First-principles data

1. AuSb (space group Pnma), substitutional indium on the antimony site (In_Sb), 1 out of 16: GGA-PBEsol cell parameter a 8.224 Å, b-axis lattice constant 3.792 Å, unit-cell edge length c 5.587 Å, average distance from the dopant site to its 6 nearest neighbors 2.870 Å, relative change in volume per atom -0.287 %